Simulation summary

r²SCAN gives the Cu₃Ag₅ (11-20) surface (space group R3m) (film thickness 5.6 Å) a computed band gap of 0.00 eV.
PBEsol predicts that a neutral Si-on-Cu antisite defect (Si_Cu) in CuErSi (space group P6₃/mmc) (24-atom simulation cell, with respect to the elemental phases) has a ΔE_f of -0.31 eV.
RS-DDH predicts that the neutral Se vacancy (V_Se) (2-fold site) in Al₅As₃Se₃ (space group Pm) (supercell size: 33 atoms) has a computed maximum bandgap in the neighbourhood of the Fermi energy of 2.092 eV and a computed electronic gap between occupied and empty levels of 2.092 eV.
vdW-DF-C09 predicts that a neutral P-on-Fe antisite defect (P_Fe) in Fe2P-type FeMnP (27-atom simulation cell, with respect to the elemental phases) (remark: doubtful: it includes the strain energy of another functional's geometry) has a ΔE_f of 2.82 eV.
HSE06 predicts that Ti6N5 (space group C2/m) has a computed band gap of 0.00 eV.
PET-OMAD-S (machine-learned potential) gives the neutral Zn vacancy (V_Zn) (site 1 of 6) in Zn₆CdTe₇ (space group R3m) (42-atom simulation cell, with respect to the elemental phases) a ΔE_f of 2.00 eV.
r²SCAN predicts that La on the Sr site (La_Sr) in Ag₂SrS₂ (space group Fddd) (1 out of 6) has a lattice constant a of 8.342 angstrom, a b-axis length of 8.722 angstrom, a c of 12.75 angstrom, a mean distance between the dopant and its 6 nearest neighbours of 2.936 angstrom and a relative change in volume per atom of -2.885 %.
HSE06 gives a neutral Nb vacancy in NbVMo2 (space group Fm-3m) (32-atom cell, from the pure elements) (remark: doubtful: it includes the strain energy of another functional's geometry) a ΔE_f of 4.03 eV.
LDA predicts that NiP2 (space group Pnnm) has a density of electronic states g(E) within roughly 0.4 eV on either side of the Fermi level of 0.272 states/eV per atom.
r²SCAN gives Ta on the Ca site (Ta_Ca) (next to 12 Al, 3 Ca and 1 La) in Al₈LaCa₃ (space group R3m) (x_Ta = 16.7%) a density of electronic states g(E) within roughly 0.4 eV on either side of the Fermi level of 0.468 states/eV per atom.
TASK predicts that the (100) surface of W2Pt4Ni3 (space group C2/m) (8.1 Å film) has a density of electronic states g(E) within roughly 0.2 eV on either side of the Fermi level of 0.692 states/eV per atom.
optB88-vdW gives a sheet of TaSiTe (space group P4/nmm) (2 layers) a computed band gap of 0.00 eV.